With r2SCAN+D3(BJ)-ATM, we obtain for Au1 C4 Cs1 N4 Rb2 (space group Cc) (remark: doubtful: it includes the strain energy of another functional's geometry) an energy of mixing from Cs3AuC4N4 and Rb3AuC4N4 in the R3c structure of 1.795 meV/atom.